Calculations on a neutral Sn atom on C's site in diamond(001)-2×1-H (lateral cell area of 1.01 nm²) with r2SCAN+rVV10 yield a Bader charge of the Sn atom (in the ninth atomic layer) of 1.77 e.